We ran r2SCAN meta-GGA on Sc₆MgCu₅ (space group Cmmm, No. 65) and found that its electric field gradient Vzz at Mg is -0.47 ×10²¹ V/m², its electric field gradient asymmetry η at the magnesium nucleus is 0.92, its magnitude of CQ(Mg) is 2.28 MHz and its highest Mg NQR frequency is 0.611 MHz.

When La₃Mg₂Al₇ (space group R3̄m, No. 166) is calculated with r2SCAN meta-GGA, the electric field gradient Vzz at Mg is -0.56 ×10²¹ V/m², the electric field gradient asymmetry η at the magnesium nucleus is 0.00, the magnitude of CQ(Mg) is 2.69 MHz and the highest Mg NQR frequency is 0.806 MHz.